{"compound": "P42/mnm phase of SnO2 containing 1.7×10²¹ arsenic atoms per cm³ in place of 6.25% of its tin atoms", "system": "periodic array of neutral dopants, at the undoped r2SCAN lattice", "method": "r²SCAN", "remark": "the same calculation in HSE06 missed its lab check", "change from spin-orbit coupling in the optical effective mass (undoped host with as many electrons in rigid bands) [%]": 0.0}
{"compound": "amorphous InGaZnO4 of low density (5.53 g/cm³)", "system": "Zn atom (neighbours O at 1.88 and 1.98 Å; H at 1.60 Å; nearest metal In at 2.74 Å; 1.6 Å from the defect) at an O vacancy holding one H (charge 0; as H on metal; the missing O was bonded to 2 In, 1 Ga and 1 Zn; nearest metals Zn at 1.6 Å, In at 2.1 Å, In at 2.7 Å, Ga at 3.2 Å and Zn at 3.5 Å)", "method": "HSE06 on r2SCAN geometries", "remark": "not checked against measurements; a learned potential made the glass; the isotropic part lacks core polarization; this form is never the stable one in HSE06", "isotropic ⁶⁷Zn hyperfine coupling [MHz]": -52.3, "principal ⁶⁷Zn hyperfine value (smallest in size) [MHz]": -40.1, "principal ⁶⁷Zn hyperfine value (middle in size) [MHz]": -52.5, "principal ⁶⁷Zn hyperfine value (largest in size) [MHz]": -64.2}
{"compound": "clean Cu(111)", "system": "reaction Ru(EtCp)2 → C14H17Ru* + H* (by C-H scission; Ru(EtCp)2 = bis(ethylcyclopentadienyl)ruthenium) at a full inhibitor layer of butanethiol (bound by BuSH → C4H9S* + ½ H2; 6.1 per nm²), 1.48 nm² cell, gas at 10 Pa", "method": "transition-state theory on r2SCAN+rVV10", "remark": "not checked against measurements; a surface atom is drawn up, over an unknown barrier; from a constrained structure, not a true saddle; with estimated vibrations", "Arrhenius activation energy of the reaction from the adsorbed state (250 °C) [eV]": 3.27, "log10 of the prefactor of the reaction from the adsorbed state in s⁻¹ (250 °C)": 13.9, "log10 of the rate constant of the reaction from the adsorbed state in s⁻¹ (250 °C)": -17.7, "log10 of the reaction probability per collision (250 °C)": -32.7}
{"compound": "OH-covered a-SiO2 with 4.1 OH nm⁻²", "system": "reaction O-H* + O-Zr(NEtMe)3* → (O)2Zr(NEtMe)2* + HNEtMe (later ligand exchange; following O-H* + Zr(NEtMe)4 → O-Zr(NEtMe)3* + HNEtMe; the grafted Zr is bonded to one O of the surface), 1.45 nm² cell", "method": "r2SCAN+rVV10", "remark": "may be largely strain; one patch of a glass that a learned potential made", "zero-point correction to the reaction energy (to the separated products) [eV]": 0.05}
{"compound": "amorphous multicomponent oxide with In, Ga and Zn cations in a mole ratio of 3:1:2", "system": "Ga atom (bonded to 4 O; 3.66 Å from the defect) at an O vacancy holding one H (charge +1; as H on metal; the missing O was bonded to 2 In and 2 Zn; nearest metals Zn at 1.8 Å, In at 2.1 Å, In at 2.5 Å, Zn at 2.6 Å and In at 3.1 Å)", "method": "r²SCAN", "remark": "such values missed their lab check; a learned potential made the glass", "quadrupole coupling C_Q of ⁷¹Ga [MHz]": -12.4, "field-gradient asymmetry η": 0.85}
{"compound": "a free-standing (001) film of 6 cation layers cut from polar orthorhombic (Pca21) ZrO2", "system": "polar axis c, at -1.5% biaxial strain, bare, faces named by its polarization as cut", "method": "PBEsol on r2SCAN+rVV10 geometries", "remark": "not checked against measurements; the film left that phase as it relaxed, and what it became depends on the search", "excess energy per surface area (mean of both faces, relative to the equally strained crystal) [J/m²]": 1.481, "energy relative to the bulk monoclinic (P21/c) phase without strain [meV per cation]": 465.7, "vacuum level at the polarization's positive face minus that at its negative face [eV]": 0.00}
{"compound": "monoclinic (P21/c) ZrO2 with Ca on 6.25% of the cation sites and W on 6.25% of the cation sites", "system": "stress-free, one quasi-random Zr28Ca2W2O64 cell", "method": "LDA", "remark": "not checked against measurements", "shortest edge of the pseudocubic cell [Å]": 5.087, "middle edge of the pseudocubic cell [Å]": 5.186, "longest edge of the pseudocubic cell [Å]": 5.228}
{"compound": "LaNiIn", "space_group": "P-62m", "system": "r2SCAN structure", "method": "r2SCAN + spin-orbit coupling", "mean Fermi velocity [×10⁵ m/s]": 3.40}